DFT results

r²SCAN+rVV10 with HSE06 band edges run on Be(0001)–TiO2-terminated SrTiO₃(001) (cubic perovskite structure) interface finished: electron barrier = 0.67 eV
HSE06+SOC run on In₀.₃₁₂₅Al₀.₂₅Ga₀.₄₃₇₅As/InP heterojunction, pseudomorphic on InP(110) finished: electron barrier from the first layer into the second = 0.045 eV, hole barrier from the first layer into the second = 0.388 eV, theoretical first layer's gap = 0.952 eV, theoretical second layer's gap = 1.384 eV
r²SCAN+rVV10 with HSE06 band edges run on Ru(0001)–ZrO₂(001) (tetragonal zirconia structure) interface finished: electron barrier = 1.64 eV
r2SCAN run on film of crystalline VWN₂ on HfSiO₄, interfacial oxygen 4.5 nm⁻² (remark: a learned potential made the glass; this method failed its lab check) finished: effective work function = 5.160 eV